Calculated properties

Compound, Symmetry, Case, Method, Result
V5Ge, "Cmmm, orthorhombic", -, PBEsol, bulk modulus 198 GPa
Sr2In2O5, "I-42m, tetragonal", -, PBEsol, mean electron mass 0.30 electron masses
Ru2CuAl, "Fm-3m, cubic", -, PBEsol, Poisson's ratio (Hill average) 0.307; longitudinal speed of sound in a polycrystal 6.218 km/s; transverse speed of sound in a polycrystal 3.283 km/s; elastic Debye temperature 466.6 K
ordered AlAs0.8Sb0.2, "I-4m2, tetragonal", -1% uniaxial strain parallel to [001], PET-OMat-S+D3(BJ) (machine-learned potential), mean lattice thermal conductivity at 300 K 31.76 W/(m K); lattice thermal conductivity across the c axis at 300 K 38.03 W/(m K); mean lattice thermal conductivity at 300 K with a single isotope of each element 31.96 W/(m K)
Ti3RhZn2, "P4mm, tetragonal", -, PBEsol, volume 14.9 Å³ per atom
RbMgAuTe2, "Cmme, orthorhombic", -, PBEsol, elastic Debye temperature 109.1 K
RbTlBa2Br6, "R3, rhombohedral", at the lattice parameters of KTlBa2Br6, HSE06, calculated band gap 5.24 eV
Ba2LuVO6, "Fm-3m, cubic", -, HSE06, calculated smallest direct gap 2.939 eV